Simulation summary

compound	space group	case	functional	⟨d(N–N)⟩ over 2 N neighbors of the defect N [angstrom]
h-BN	P63/mmc	Al on B's site next to N on B's site, at the measured lattice, charge +2, C1 symmetry	RPBE	1.331